Simulation summary

[r²SCAN+rVV10] bare TiSi₂(001) in the C54 phase, inhibitor layer of butanethiol (bound by BuSH → C4H9S* + H*), 0.6 molecules per nm² in a 1.57 nm² surface cell (remark: the slab has a lower form): mean length of the S-Ti bonds to the surface = 2.56 Å, mean length of the S-Si bonds to the surface = 2.32 Å, mean Bader charge of a molecule's largest adsorbed fragment = -0.70 e, change in the cell's dipole moment from the uninhibited surface (positive if its positive end points outward) = 0.25 e Å